1. the gas-phase dissociation IrF2Cl → IrF2 + Cl: PBE0-D3(BJ)//ωB97X-D3(BJ) (remark: not checked against measurements) ΔE_diss(0 K) 2.61 eV